V3Se5 (P-1, #2)
functional: r2SCAN+rVV10
E_f: -0.96 eV per atom

MoN2 (Fd-3m, #227)
functional: r2SCAN meta-GGA
E_f: -0.12 eV per atom